Computed values

formula  space group  system  method  result
MgGaAl  Imma  -  AM05  density of states within about 0.2 eV of the Fermi level 0.373 states/eV per atom
La₂NiRh₃  #166  -  revTPSS  density of states within about 0.2 eV of the Fermi level 0.572 states/eV per atom
AlMoZn₂  #123  +3% shear deformation between [100] and [001]  HISS  density of states within about 0.2 eV of the Fermi level 0.330 states/eV per atom; mean Fermi velocity 6.030 10⁵ m/s; energy relative to the unstrained cell 4.950 meV/atom; shear stress 3.717 GPa
WPt  Pmma  -  HSE06  density of states within about 0.2 eV of the Fermi level 0.399 states/eV per atom; mean Fermi velocity 5.683 10⁵ m/s; shear modulus (Hill average) 171.8 GPa; Young's modulus (Hill average) 439.5 GPa; Poisson's ratio (Hill average) 0.280; longitudinal speed of sound in a polycrystal 5.191 km/s